tungsten in Im$\bar{3}$m, randomly placed Cl atoms on W sites, concentration of 6.0 per 100 host sites | DFT (PBEsol) (remark: many defects may have changed form on relaxing) | minimum interatomic distance r$_{min}$ for Cl-Cl pairs 2.53 Å | shortest Cl–W distance 2.30 Å | minimum interatomic distance r$_{min}$ for W-W pairs 2.59 Å
ruthenium in P6$_{3}$/mmc, randomly placed Cl atoms on Ru sites, concentration of 3.1 per 100 host sites | DFT (PBEsol) | minimum interatomic distance r$_{min}$ for Cl-Cl pairs 2.75 Å | shortest Cl–Ru distance 2.28 Å | minimum interatomic distance r$_{min}$ for Ru-Ru pairs 2.52 Å